Computed values

Calculations on a neutral In-on-Mg antisite (In_Mg) (site 3 of 3) in InMg₅ (Cmmm) (In-rich environment, 36 atoms per supercell) with MACE-MPA-0 (machine-learned potential) yield a defect formation energy of -0.21 eV.
With r2SCAN+D3(BJ)-ATM, we obtain for a neutral P-on-In antisite (P_In) (site 1 of 2) in GaInP₂ (P4̄m2) (32-atom supercell, referenced to the pure elements) (remark: doubtful: the cell, or its vacuum, may be too small for this result) a defect formation energy of 2.46 eV.
With PET-OMat-S (machine-learned potential), we obtain for a neutral Ta-on-Hf antisite (Ta_Hf) (site 2 of 2) in C₇Hf₃Ta₄ (C2/m) (42-atom supercell, referenced to the pure elements) a defect formation energy of 0.41 eV.
With r2SCAN+D3(BJ), we obtain for a neutral Ga interstitial in In6GaN2As5 (R3m) (42-atom cell, from the pure elements) (remark: doubtful: it includes the strain energy of another functional's geometry) a defect formation energy of -0.23 eV.
With PET-MAD-S 1.6 (machine-learned potential), we obtain for a neutral C vacancy (V_C) (next to 3 Si and 1 Sn) in C₂Ge₅Si₆Sn (P1) (28-atom supercell, referenced to the pure elements) a defect formation energy of -0.53 eV.
With r2SCAN+D3(BJ), we obtain for a neutral Se vacancy (V_Se) (next to 2 Hf and 1 Te) in HfSe₄Te (C2/m) (36-atom supercell, referenced to the pure elements) a defect formation energy of 1.84 eV.
Calculations on a neutral Cd vacancy (next to 1 Se and 3 Te) in Cd4HgSeTe4 (Cm) (30-atom cell, from the pure elements) with r2SCAN+D4+SOC (remark: doubtful: it includes the strain energy of another functional's geometry) yield a defect formation energy of 2.76 eV.
Calculations on a neutral W-on-Pd antisite (site 3 of 5) in WMnPd14 (P4/mmm) (32-atom cell, from the pure elements) with DFT-PBEsol yield a defect formation energy of -0.49 eV.